## ordered Ga$_{0.5}$Al$_{0.5}$N (#164)
HSE06+D3 results
V/N: 10 A^3/atom

## RhCu$_{4}$Al$_{5}$ (#12), (010) in-plane biaxial strain of +4.5%
r2SCAN+rVV10 results
V/N: 15 A^3/atom

## CsCl-type BaS, pressure: 3 GPa
PBEsol+D3(BJ) results
conduction-band effective mass: 0.28 m0

## ZrTi$_{2}$Mo (#123)
DFT (PBEsol) results
density of states within about 0.2 eV of the Fermi energy: 1.590 states/eV per atom
⟨v$_{F}$⟩: 2.949 10⁵ m/s